r2SCAN gives a neutral Ir monovacancy in SrCaIr2Si2 [P4mm, tetragonal] (24-atom cell, μi = μi(pure element)) an E_f of 2.5 eV. PBEsol predicts that ScInMnSe3 [Cmcm, orthorhombic] (remark: not the ground state) has a lattice parameter a of 3.859 angstrom, a lattice parameter b of 13.42 angstrom, a c of 10.40 angstrom, a mass density of 5.565 g/cc, an average nearest-neighbour interatomic distance of 2.613 angstrom and a minimum interatomic distance of 2.422 angstrom. r2SCAN gives a Bi atom occupying a Sr lattice site in BaSrTiS4 [P21/m, monoclinic] (1 out of 4) a lattice parameter a of 6.813 angstrom, a lattice parameter b of 6.854 angstrom, a c of 8.754 angstrom, an average distance from the dopant site to its 6 nearest neighbors of 3.101 angstrom and a relative change in volume per atom of 0.880 %. PBEsol predicts that the (100) surface of Sr2TiO3F2 [P4/nmm] (5.6 Å film) has an E_vac − E_CBM of 2.7 eV. r2SCAN predicts that a neutral Cd-on-Cl antisite in TlCdCrCl6 [P312, trigonal] (27-atom cell, μi = μi(pure element)) has an E_f of 2.9 eV. PBEsol gives LaCo4Ga [P-6m2] a lattice parameter a of 5.114 angstrom and a c of 3.811 angstrom. HSE06 gives the (100) surface of TlHBr2 [I4/mcm] (7.3 Å film) (remark: doubtful: the reference from which the result counts may be unsound) a surface formation energy of 0.0 J/m2. PBEsol predicts that a neutral Zn-on-Pt antisite (7-fold site) in Ba3Pt4Zn7 [P-1, triclinic] (28-atom cell, μi = μi(pure element)) has an E_f of 1.5 eV. MACE-MPA-0 (machine-learned potential) predicts that WRh [P-1, triclinic] has a V/N of 15 Å^3/atom. HSE06+D3(BJ) predicts that Pd3Nb6S16Br2 [P1, triclinic] (far configuration) (remark: doubtful: it includes the strain energy of another functional's geometry) has a pair interaction energy (negative = attractive) of -0.180 eV. HSE06 gives a (100) slab of Ba2Cu4Zn5 [C2/m, monoclinic] (film thickness 15.3 Å) a theoretical VBM–CBM gap of 0.0 eV. HSE06 gives Y3Pt [Pnma, orthorhombic] (remark: doubtful: it includes the strain energy of another functional's geometry) a ΔHf of -0.8 eV/atom. HSE06 gives Nb4V2Mo3 [P-3m1, trigonal] a density of states within about 0.2 eV of the Fermi energy of 0.861 states/eV per atom. PBEsol predicts that a neutral Hf monovacancy (site 2 of 2) in Hf4Nb2C3N3 [P2/m, monoclinic] (24-atom cell, μi = μi(pure element)) has an E_f of 5.2 eV. PET-OMat-S (machine-learned potential) predicts that TaNb3Ni16Al4 [P-43m, cubic] has a ΔHf of -0.3 eV/atom. r2SCAN+D3(BJ)-ATM gives Cs2LiPO4 [Cmc21, orthorhombic] a theoretical largest energy gap near the Fermi level of 5.193 eV and a theoretical E_gap (HOMO-LUMO) of 5.193 eV.